Calculated properties

Within r2SCAN, Sr2CdO3 (I4/mmm, #139) (pressurized to 4 GPa) is found to have a static εr of 31.7.

Within PBEsol, SrNiSeO6 (P312, #149) (pressurized to 2 GPa) (remark: doubtful) is found to have a static εr of 10.9.